Computed values

DFT-PBEsol gives BaSr₂CdTe₄ (Cmmm) an electron effective mass of 0.15 m0.
TM gives ScZnAu₄ (Cmmm) an electronic density of states near the Fermi level (within about 0.2 eV) of 0.467 states/eV per atom.